First-principles data

Formula; Case; Functional; Remark; Energy relative to the adsorbed state N* [eV]
interstitial nitrogen just below the Al/Rh-terminated (110) surface of RhAl; N coverage 5.3 atoms/nm² (4 per cell), most weakly bound atom at its most stable site 2.15–4.3 Å below the surface, the rest staying adsorbed; RPBE on rescaled rev-vdW-DF2 geometries; "the same calculation in rev-vdW-DF2 missed its lab check on pure metals; reference state: metastable, as a structure with two adatoms bonded lies lower"; 2.11
interstitial N in the Ru(10-10) subsurface; least tightly bound of 7 adsorbed N per cell (10.1 per nm²), incorporated at its most favorable site up to 2.15 Å into the slab, with the others kept on the surface; BEEF-vdW on rescaled rev-vdW-DF2 geometries; "the same calculation in rev-vdW-DF2 missed its lab check on pure metals; metastable, as a structure with another adatom moved lies lower; reference state: metastable, as a structure with two adatoms bonded lies lower"; 0.52
interstitial N atom beneath the θ-CuAl2(001) surface with Al termination; N coverage 5.5 atoms/nm² (4 per cell), most weakly bound atom at its most stable site 2.15–5 Å below the surface, the rest staying adsorbed; BEEF-vdW on rescaled rev-vdW-DF2 geometries; the same calculation in rev-vdW-DF2 missed its lab check on pure metals; 0.72
N absorbed interstitially below the stepped Ir(211) surface; least tightly bound of 7 adsorbed N per cell (9.6 per nm²), incorporated at its most favorable site up to 2.15 Å into the slab, with the others kept on the surface; r²SCAN+rVV10 on rescaled rev-vdW-DF2 geometries; "the same calculation in rev-vdW-DF2 missed its lab check on pure metals; reference state: metastable, as a structure with two adatoms bonded lies lower"; 1.08
γ-TiAl(110), Al termination, with N in a subsurface interstitial site; indices of the four-atom cell, the most weakly bound atom of an adsorbed layer of 4.4 N atoms/nm² (3 per cell), with the others left on the surface, most stable site up to 2.15 Å deep; BEEF-vdW on rescaled rev-vdW-DF2 geometries; the same calculation in rev-vdW-DF2 missed its lab check on pure metals; -0.79
subsurface interstitial N under the Si-terminated tetragonal WSi2(112) surface; the most weakly bound atom of an adsorbed layer of 4.8 N atoms/nm² (4 per cell), with the others left on the surface, most stable site 2.15 to 4.3 Å deep; BEEF-vdW on rescaled rev-vdW-DF2 geometries; the same calculation in rev-vdW-DF2 missed its lab check on pure metals; 3.17
N occupying an interstitial site under the Si-terminated (021) face of C49-TiSi2; axes a < c < b, the most weakly bound atom of an adsorbed layer of 9.8 N atoms/nm² (8 per cell), with the others left on the surface, most stable site up to 2.37 Å deep; BEEF-vdW on rescaled rev-vdW-DF2 geometries; "the same calculation in rev-vdW-DF2 missed its lab check on pure metals; the real surface would probably be partly covered by its own adatoms; the layer reconstructs the surface, and other reconstructions may be lower; a whole plane shifted sideways, so it may depend on the slab's size; reference state: metastable, as a structure with one of the layer's atoms under the surface lies lower"; -0.27